According to r2SCAN, orthorhombic PtRh$_{3}$Mo$_{4}$ in No. 42 has an intrinsic resistivity at 300 K of 13 μΩ cm.